Calculated properties

| Crystal | Symmetry | Case | Method | Remark | Result |
|---|---|---|---|---|---|
| Ti5Si3 | P63/mcm | Ar migration by the interstitial mechanism, at the highest saddle for diffusion along [001], Ar next to 3 Ti | r2SCAN meta-GGA | - | shortest argon-titanium distance 2.26 angstrom; shortest distance from Ar to any Ti site of the undistorted host lattice 1.86 angstrom; Ar jump distance 2.56 angstrom |
| α-cristobalite SiO2(101) with 4.9 single silanols per nm² | - | band of the Si-O stretch of OH bonded to Hf and Si (one mode per cell) at the reacting site after the step Hf-O-H* + HfCl4 → Hf-O-HfCl3* + HCl (earlier: HfCl4 binds at O-H and loses Cl as HCl, then H2O replaces the grafted group's Cl with OH, releasing HCl (three times)), 1.6 nm² cell | rev-vdW-DF2 | not checked against measurements; the product may have lower forms; less sure, as it couples to atoms that were held | per-cell infrared absorption intensity for light polarized normal to the surface 3.5 km/mol |
| Si2N2O | Cmc21 | Al on Si's site next to O on N's site, charge -1, spin 1/2, about C1 symmetry, nucleus: O with 1 Si at 1.59 Å and 1 Al at 1.74 Å, part of the defect, 2.73 Å from the atom with the most spin | r²SCAN on HSE06 geometries | this charge is never the stable one; in a test radical the isotropic part was over 25% off the all-electron value | isotropic ¹⁷O HFCC 0.22 MHz; ¹⁷O dipolar hyperfine coupling T (A∥ = a$_{iso}$ + 2T) -0.16 MHz |
| gaseous ZrEtCl2 | - | name: dichloro(ethyl)zirconium | binary-encounter-Bethe (BEB) theory on G0W0 levels//ωB97X-D3(BJ) | not checked against measurements | total ionization cross section at an incident electron energy of 50 eV 17.6 Å²; total ionization cross section at an incident electron energy of 70 eV 18.2 Å²; total ionization cross section at an incident electron energy of 100 eV 17.4 Å²; total ionization cross section at an incident electron energy of 200 eV 13.4 Å²; total ionization cross section at an incident electron energy of 500 eV 7.68 Å²; total ionization cross section at an incident electron energy of 1000 eV 4.61 Å² |
| O-site N near the a-Al$_{2}$O$_{3}$/a-InGaZnO$_{4}$ interface | - | 6.6 Å into the amorphous InGaZnO4 from interface 2, at a site bonded to 2 Ga + 1 In + 1 Zn | HSE06 hybrid DFT | one site in one model; the glass itself may hold the carrier; includes a wider rearrangement of the stack; not converged with the cell's size; an unsure charge correction; this method missed its lab check; includes rebonding | ΔQ between the relaxed geometries of charge states +5 and -1 37.4 amu^½ Å |
| monoclinic InGaZnO$_{4}$ | No. 10 | Zn on the Ga site adjacent to a N-on-O substitution, with its cations ordered, on the O site with 1 Ga + 3 In neighbours at a mean 2.15 Å, net spin 1 μB at charge +3 and 2 μB at charge +2, in a metastable form at charge +2 | HSE06 hybrid DFT | it has rearranged away from the named sites; an unsure charge correction; from an extrapolated curve; such barriers missed their lab check, and real ones can be far lower | classical barrier for electron capture at charge state +3 (configuration-coordinate diagram) 0.14 eV; Marcus barrier for conduction-band electron capture by the +3 charge state 0.16 eV; hole capture barrier from Marcus theory (initial charge state +2) 0.84 eV |
| perovskite BaZrO$_{3}$ with 1 substitutional In_Zr and 1 interstitial H in 8 formula units | - | lowest arrangement found, stress-free, space group Pm, pseudocubic axes a ≤ b ≤ c | PBEsol on r²SCAN+rVV10 geometries | not checked against measurements | ⟨Z*$_{aa}$⟩ of In 3.81 e; average Born effective charge of In along the b axis 3.47 e; average c-axis Born charge of indium 3.91 e; ⟨Z*$_{aa}$⟩ of O -2.84 e; average Born effective charge of O along the b axis -2.79 e; average c-axis Born charge of oxygen -2.85 e |
| amorphous SiCN:H with a hydrogen content of 21 at.% (simulation cell Si$_{46}$N$_{32}$C$_{26}$H$_{28}$) | - | reaction Si-N + H2 → Si-H + H-N of one molecule with one Si-N bond, at one 1.84 Å bond picked for a low product, with the attacked Si bonded to 1 N and 3 C, and the leaving N to 3 Si at angles of 84° and 132° to the bond | r²SCAN on r²SCAN+rVV10 geometries | the same calculation in r2SCAN+rVV10 missed its lab check on reaction energies; the glass is a bond-switching model; this glass's gap and easiest reactions may be those of defects | reaction energy relative to the gas-phase molecule and the pristine glass (negative = exothermic) -0.78 eV |
| hexagonal TaN | No. 189 | Sc-on-Ta substitution, the lowest of the inequivalent sites | RPBE on r²SCAN geometries | not checked against measurements; may not be converged with the cell's size | solution energy of Sc relative to bulk Sc and bulk Ta -1.85 eV |
| rutile TiO$_{2}$ | No. 136 | Mg-on-Ti substitution, net spin 1 μB at charge -1 and 0 μB at charge -2 | HISS | one charge is never the lowest (negative U); depends on the cell's size; such values missed their lab check | vertical emission energy for recombination of a conduction band electron with the defect in charge state -1 1.58 eV |
| clean C54-TiSi$_{2}$(001) | - | surface Ti atom (bonded to H and 8 Si, and to Se of the adsorbate; level with the adsorbate-free surface's top heavy atom) beside reacted H2Se (split into HSe (on Si and Ti) and H (on Si and Ti)), coverage 0.64 per nm² | PBEsol ΔSCF on r²SCAN+rVV10 geometries | its lab check passed, but had no case like this; the thin slab distorts; the surface is metastable, as it has a lower form; other products may be lower | Ti 2p3/2 CLS relative to the substrate component 0.57 eV |
| reaction Rh(EtCp)(cod)* → Rh(cod)* + (EtCp)* on Rh(111) precovered with 5.7 CO per nm² | - | 1.57 nm² cell, cod: 1,5-cyclooctadiene | harmonic transition-state theory on optB88-vdW//rev-vdW-DF2 | the same calculation in rev-vdW-DF2 missed its lab check on clean surfaces' barriers; any barrier to entering the layer is left out; the saddle is mainly another motion than the bond's breaking; may be too fast, as any rise to the separated fragments isn't counted | decadic logarithm of the reactive sticking coefficient at 300 °C in the absence of blocking by the layer 0.0 |
| F/Si(100)-(2×1) with F-Si-Si-F dimers | - | etch step F2(g) → F (on a further Si) + F (on the site's neighbour Si and the site's own Si), with the surface's Si-Si (the named bond) parted (the first reaction of F2 near the Si-Si back bond of (*Si)2(*SiF)SiF; biaxially strained by -2%), 1.14 nm² cell | RPBE//r²SCAN+rVV10 | r2SCAN+rVV10 missed its lab check on barriers; another bond may react more easily | activation energy from the adsorbed state -0.02 eV; relative TS energy (separated reactants = 0) 0.21 eV; reverse barrier height 4.95 eV; overall activation energy (maximum energy increase from any state to any subsequent state) 0.23 eV |
| ZB GaAs | - | Rh interstitial, in its lowest form at each charge | DD-r²SCAN | - | relaxation volume of the defect with charge 0 10.0 Å^3; lowest (most negative or least positive) strain derivative of the formation energy among defect orientations, (001) biaxial tension, q = 0 -85 meV/%; largest (most positive or least negative) strain derivative of the formation energy among defect orientations, (001) biaxial tension, q = 0 8 meV/%; rate of change of the formation energy with uniaxial-stress tensile strain along [110], q = 0, lowest value over orientations -42 meV/%; highest slope of formation energy vs. tensile strain among defect orientations, uniaxial stress along [110], charge 0 16 meV/% |
| gaseous GaH2(hmds) | - | name: (bis(trimethylsilyl)amido)dihydridogallium | ωB97M-V without VV10//ωB97X-D3(BJ) | not checked against measurements | mean electronic polarisability at zero frequency 23.5 Å^3 |
| 4H-SiC | - | Fe-on-C substitution, 4H polytype, quasi-cubic (k) C site, charge +1, 1 unpaired electron, Fe relaxed off the site, like an interstitial beside a vacancy, no free-carrier scattering, 1e20 defects/cm³, averaged over directions | HSE06 (partly with r²SCAN force constants) + T-matrix and Boltzmann transport | the same calculation in r2SCAN missed its lab check on dopants that give free carriers; the defect's scattering is probably a little low; leaves out scattering by the defect's spin or reorientation; may not be converged in the phonon mesh; from a small supercell, whose images affect the defect strongly | lattice thermal conductivity κ$_{L}$ at room temperature for a boundary mean free path of 20 nm 22.5 W m-1 K-1; lattice thermal conductivity κ$_{L}$ at room temperature for a boundary mean free path of 100 nm 42.1 W m-1 K-1; lattice thermal conductivity κ$_{L}$ at room temperature for a boundary mean free path of 1000 nm 67.0 W m-1 K-1 |
| adsorbed SiH$_{3}$I on Si-terminated Mo$_{5}$Si$_{3}$(110) | - | - | RPBE//rev-vdW-DF2 | the same calculation in rev-vdW-DF2 missed its lab check on binding energies; some starts fell apart, so it may be short-lived | harmonic-oscillator adsorption free energy at 10 Pa, 200 °C 0.69 eV; harmonic-oscillator adsorption free energy at 10 Pa, 300 °C 0.95 eV; harmonic-oscillator adsorption free energy at 10 Pa, 400 °C 1.20 eV |
| HfZrO$_{4}$ | No. 7 | W-on-Hf substitution adjacent to an Al-on-Hf substitution, polar orthorhombic phase, Hf and Zr in alternate (001) planes, charge -1, spin 1, about C1 symmetry, nucleus: Zr with 7 O at 2.02 to 2.34 Å, 3.41 Å from the atom with the most spin | PBEsol on HSE06 geometries | hardly checked against measurements for such a metal; the isotropic part lacks core polarization | b(⁹¹Zr) (axial hf coupling, A∥ = a + 2b) 0.22 MHz |
| reaction Ni(acac)2* → Ni(acac)* + acac* on Al/Ni-terminated NiAl(110) precovered with 21.9 Ni per nm² | - | 1.64 nm² cell, acac: acetylacetonate | r²SCAN+rVV10//rev-vdW-DF2 | the same calculation in rev-vdW-DF2 missed its lab check on clean surfaces' barriers; may include the slab's own magnetism; only an estimate, as no saddle converged; it binds differently on the clean surface; the clean surface's value is doubtful | coverage-induced shift of the transition-state energy from its clean-surface value, both relative to the gas phase -1.02 eV |
| amorphous mixed oxide of indium, gallium and zinc in the atomic proportions 1:3:2 | - | O atom (of a hydroxyl; neighbours Zn at 2.08 Å (which has 4 O), Zn at 2.08 Å (4 O), In at 2.17 Å (6 O); H at 0.987 Å; 0.99 Å from the defect) at interstitial H (charge +1; as a hydroxyl; nearest metals Zn at 2.5 Å, Zn at 2.5 Å, In at 2.6 Å, In at 2.7 Å and In at 2.8 Å) | r²SCAN with a full core hole | such values missed their lab check; a learned potential made the glass | E$_{onset}$(with defect) − E$_{onset}$(without defect) for the same atom's O K-edge absorption 2.23 eV; O K-edge XAS spectral centroid relative to that of the same atom in the absence of the defect 0.95 eV |
| zircon (ZrSiO$_{4}$) | - | oxygen divacancy, charge -1, spin 1/2, about C2 symmetry, nucleus: Zr with 6 O at 2.23 to 2.32 Å, with the most spin | PBEsol on HSE06 geometries | hardly checked against measurements for such a metal; this charge is never the stable one; much of the isotropic part may be the PAW potential's error; the isotropic part is numerically unsure by about 3 MHz; the orbital term is left out, and may be large; the isotropic part lacks core polarization | ⁹¹Zr isotropic hyperfine coupling constant 75.7 MHz |
| bare Al(111) | - | C atom (in C2H4; bonded to 2 H and C, and to Al of the surface; one of 2 alike) of the adsorbed product of the step Et* → CH2=CH2* + H* (earlier: Et is adsorbed alone), coverage 0.91 per nm² | r²SCAN ΔSCF on r²SCAN+rVV10 geometries | not checked against measurements; the product may have lower forms | E$_{B}$(C 1s) + Φ(adsorbate-free surface) − E$_{B}$(C 1s, C bonded to 3 H and C in C$_{2}$H$_{6}$ gas) -3.60 eV; initial-state contribution to the C 1s core-level shift relative to C bonded to 3 H and C in gas-phase C$_{2}$H$_{6}$ (work function of the adsorbate-free surface added) -0.01 eV; C 1s binding-energy shift due to final-state screening (relative to C with bonds to 3 H and C in C$_{2}$H$_{6}$ vapour, after adding the adsorbate-free surface's work function) -3.59 eV |
| second intermediate of Ge-O bond breaking in the aqueous etching of GeO$_{2}$ by H$_{3}$PO$_{4}$ (modeled with the Ge(OH)$_{3}$-OGe(OH)$_{3}$ cluster) | - | 1 further explicit water, etchant at 1 mol/L, associative path; at this point: adduct | ωB97M-V/SMD//B3LYP-D4 | - | Wiberg bond index of the Ge–O bond to the leaving group 0.72; IAO net charge q(Ge) of the central atom 1.75 e; IAO partial charge of the leaving oxygen atom -0.94 e |
| SiO$_{2}$ on polar-face GaN | - | N atom (bonded to 1 Ge at 1.79 Å and 3 Ga at 1.97 to 2.01 Å; bonded to the added Ge; 1.6 Å into the GaN from the interface at the Ga face (0001) of GaN) at a Ga dangling bond (backed by three N) with Ge in place of the Ga (charge +2; 1.2 Å into the GaN from the interface at the Ga face (0001) of GaN) in a stack | r²SCAN ΔSCF on HSE06 geometries | atoms' shifts narrowly missed their lab check; one small model of the interface | N 1s XPS chemical shift relative to the average binding energy inside defect-free GaN 1.54 eV |
| wurtzite GaN | P63mc | Os on Ga's site, in its lowest form at each charge | HSEsol | not checked against measurements | defect relaxation volume in charge state +2 at E$_{F}$ = E$_{VBM}$ 4.8 Å^3; relaxation volume for q = +2, E$_{F}$ at the CBM 16.6 Å^3; ∂E^f/∂ε$_{biax}$, (001) plane, tensile ε > 0, q = +2, E$_{F}$ = VBM -184 meV/%; strain sensitivity of the defect formation energy under [100] uniaxial tensile stress, signed minimum over orientations (q = +2, Fermi level at VBM) -67 meV/%; maximum strain derivative of the defect formation energy over orientations, uniaxial tension along [100], charge state +2, Fermi level at the VBM -59 meV/% |
| polar Pca2₁ HfO$_{2}$ with cation-site fractions of 3.12% Al and 3.12% P | - | stress-free, one quasi-random Hf30AlPO64 cell, uniform polarization reversal with the polar and spacer layers swapping roles | DFT-LDA | the same calculation in r2SCAN+rVV10 missed its lab check; a more distorted form of the stress-free polar phase is lower; another path to the same state is lower; real films switch at far lower fields | forward intrinsic coercive field (maximum-slope estimate from the switching path) 13.9 MV/cm; intrinsic coercive field from the maximum slope of the switching path, backward 15.2 MV/cm |
| rhombohedral Pb$_{2}$ZrTiO$_{6}$ | No. 160 | Pd interstitial | DD-RSH-CAM | a lower state may be missing; less sure for a partly filled d or f shell; this method missed its lab check | (+3/+4) thermodynamic transition level above the valence band edge 0.92 eV; (+3/+4) thermodynamic transition level below the conduction band edge 3.50 eV; (+2/+3) thermodynamic transition level above the valence band edge 1.23 eV; (+2/+3) thermodynamic transition level below the conduction band edge 3.19 eV; (+1/+2) thermodynamic transition level above the valence band edge 2.34 eV; (+1/+2) thermodynamic transition level below the conduction band edge 2.08 eV |
| interstitial O near the interface of Hf$_{0.5}$Zr$_{0.5}$O$_{2}$/SiO$_{2}$ on Si(001) | - | 0.1 Å into the Si from interface 4, the lower (001) face of Si against SiO2, bonded to 2 Si at charge 0, bonded to 2 Si at charge -2, Fermi level at the VBM of Si, against O2 molecules | HSE06 hybrid DFT | one site in one model; the defect moves or rebonds away from this site; not checked against measurements | defect formation energy E$_{f}$ for q = 0 -4.17 eV |
| hydroxylated monoclinic HfO2(001), with 7.6 bridging OH per nm² | - | surface O atom (bonded to 2 Hf, and to C of the adsorbate; 0.1 Å below the adsorbate-free surface's top heavy atom) beside reacted hexafluorobutadiene (turned into C4HF6 (with H from the slab, on Hf and O)), coverage 0.95 per nm² | HSE06 ΔSCF on r²SCAN+rVV10 geometries | its lab check passed, but had no case like this; other products may be lower | O 1s BE (vs. E$_{vac}$ of the adsorbate-free surface, one-point calibration to experiment) 537.94 eV; O 1s CLS relative to the substrate component 2.63 eV |
| regular O atom (as a self-trapping site) near the interface of amorphous HfO2 on amorphous SiO2 | - | 4.6 Å into the amorphous HfO2 from interface 2, at a site bonded to 2 Hf, Fermi level at the VBM of amorphous HfO2 | HSE06 hybrid DFT | one site in one model; the defect moves or rebonds away from this site; not converged with the cell's size; not checked against measurements | formation energy from the neutral site as built, charge +3 -2.67 eV; formation energy from the neutral site as built, charge +2 -1.75 eV |
| P-segregated Cu(001)/TiN(001) coincidence interface | - | most stable site, one solute atom per 0.83 nm², matched at 13:9 surface cells, rotated by 33.7°, TiN strained by 1.5% and 1.5% | r2SCAN meta-GGA | an idealized interface, with no sites tried inside the TiN | nearest Cu neighbor distance of the P solute 2.27 angstrom; nearest Ti neighbor distance of the P solute 2.62 angstrom; Bader charge on the P solute atom -0.78 e; atomic volume of the P solute (Voronoi) 11.4 Å^3 |
| HCl(ad) → Cl(ad) + H(ad) on the Si-terminated tetragonal WSi$_{2}$(112) slab pre-dosed with 8.0 Cl per nm² | - | 1.24 nm² cell | harmonic transition-state theory on RPBE//rev-vdW-DF2 | the layer has a lower arrangement that the search missed; the surface itself rearranges; counts from the reactant's rearranged layer; may include a further rebuilding of the surface | decadic logarithm of the reactive sticking coefficient at 300 °C in the absence of blocking by the layer -11.4 |